Computed values

formula, symmetry, method, magnetic moment [μ_B/atom]
Li4PdPt3H4, P4mm, vdW-DF-cx, 0.0
hexagonal AuPb, P6₃/mmc, r2SCAN, 0.0